First-principles data

According to DFT-LDA, SrSn2Si2 (P-3m1) (+1.5% [0001] uniaxial strain) (remark: doubtful) has a near-Fermi-level density of states (DOS, window half-width ≈ 0.2 eV) of 0.265 states/eV per atom.

At the DFT-LDA level, ZrCl4 (P2/c) shows a theoretical bandgap of 3.45 eV.

At the PET-OMat-S (machine-learned potential) level, Co2Ag3Cu (P2/m) shows an enthalpy of formation of 0.35 eV per atom.

At the r2SCAN+SOC level, Ti3P-type Nb3Si (P42/n) (remark: doubtful: it includes the strain energy of another functional's geometry) shows an enthalpy of formation of -0.48 eV per atom.

At the GGA-PBE level, HoFe4Bi12 (Immm) shows a cell length a of 9.655 Å, a unit-cell edge length b of 9.662 Å and a unit-cell edge length c of 9.684 Å.

At the PET-OMAD-S+D3(BJ) (machine-learned potential) level, Cd6S2Se3Te (P3m1) shows an enthalpy of formation of -0.49 eV per atom.

Measurements on In0.5Ga0.5P (CuPt-ordered, R3m) at ambient pressure find a band gap of 1.85 eV (298 K, ordered alloy, smallest gap observed). At the HSE06@PBE level, CuPt-ordered In0.5Ga0.5P (at 1 gigapascals) shows a theoretical bandgap of 1.53 eV.

At the PBE0@PBE level, ordered LuGa0.5Al0.5O3 (P-6m2) shows a theoretical bandgap of 5.67 eV.

According to PET-OMAD-S (machine-learned potential), GaAlPSb (P3m1) (+3% biaxial strain in the (0001) plane) has an E_strain of 15.60 meV/atom and an average in-plane stress (tensile positive) of 3.291 GPa.

At the SevenNet-l3i5 (machine-learned potential) level, Ruddlesden–Popper Sr3Ru2O7 (I4/mmm) (-0.75% [110] uniaxial strain) shows an E_strain of 0.288 meV/atom and a uniaxial stress (+ tensile, − compressive) of -0.919 GPa.

At the r²SCAN level, ThHg2 (P63/mmc) shows a minimum optical phonon frequency ω_min at the Γ point (imaginary modes negative) of 57.80 cm-1.

At the MACE-MPA-0 (machine-learned potential) level, Ga2AlN2Sb (P3m1) (remark: without LO-TO splitting) shows a highest Γ-point phonon frequency of 579 cm-1.

According to GGA-PBEsol, TiSn3S8 (R-3m) (+2% uniaxial strain along [11-20]) has an E_strain of 1.374 meV/atom and a uniaxial stress (+ tensile, − compressive) of 1.135 GPa.

At the GGA-PBEsol level, ordered Sn0.4Ge0.6S0.2Se0.8 (Cm) ((001) plane strained biaxially by +1%, remaining dimensions unchanged) shows an E_strain of 1.676 meV/atom and an average in-plane stress (tensile positive) of 1.248 GPa.

At the GGA-PBEsol level, BAlN2 (R3m) shows a mass density of 3.333 g cm⁻³, an average nearest-neighbour interatomic distance of 1.642 Å, a cell length a of 2.847 Å, a unit-cell edge length c of 14.01 Å and a mean distance between the boron site and the 4 closest atoms of 1.674 Å.

According to GFN1-xTB (tight binding), W3MoSe8 (P-6m2) has a V/N of 19.0 A^3/atom.